formula & symmetry & system & theory & result \\
\hline
Mg2NdSi2 & P4/mmm & partner: Mg(0001) & r²SCAN & r2SCAN work of adhesion to Mg(0001) 1.34 J/m^2; ratio of work of adhesion to work of cohesion for the interface with Mg(0001) (DFT-r2SCAN) 1.10 \\
Al3IrNi2Y3 & P-62m & partner: Mg(0001) & r²SCAN & r2SCAN work of adhesion to Mg(0001) 1.82 J/m^2 \\